Computed values

## Ge, sulfur–vacancy pair, at the measured lattice, charge -1, spin 1/2, about Cs symmetry, nucleus: Ge with 4 Ge at 2.46 to 2.53 Å, 2.53 Å from the atom with the most spin, mean of 2 alike
PBEsol on HSE06 geometries results
remark: probably depends on the cell's size; sensitive to the k-mesh; the isotropic part lacks core polarization
isotropic ⁷³Ge hyperfine coupling a: -21.4 MHz
axial ⁷³Ge hyperfine coupling b (A∥ = a + 2b): -2.68 MHz